1. BiPd2Ca2 (space group Immm, no. 71): r2SCAN meta-GGA shear modulus 21 GPa, Young's modulus 57 GPa
2. Al3Hf3N (space group Fd-3m, no. 227): r2SCAN meta-GGA shear modulus 100 GPa, Young's modulus 247 GPa
3. Al3Ba3P5 (space group R-3c, no. 167): r2SCAN+rVV10 shear modulus 24 GPa, Young's modulus 60 GPa
4. AlZn2AgS4 (space group I-42m, no. 121): r2SCAN+rVV10 shear modulus 27 GPa, Young's modulus 74 GPa
5. NiCoMg (space group Amm2, no. 38): r2SCAN meta-GGA shear modulus 61 GPa, Young's modulus 158 GPa
6. NaNi2H3S2O10 (space group C2/m): r2SCAN+U shear modulus 41 GPa, Young's modulus 102 GPa
7. AgNdO2 (space group R-3m, no. 166): r2SCAN meta-GGA shear modulus 25 GPa, Young's modulus 70 GPa
8. FeCaSi2O6 hedenbergite: r2SCAN+U+rVV10 shear modulus 55 GPa, Young's modulus 144 GPa; vs measured: shear modulus = 61 GPa (hedenbergite, single crystal, 298 K, isotropic aggregate value)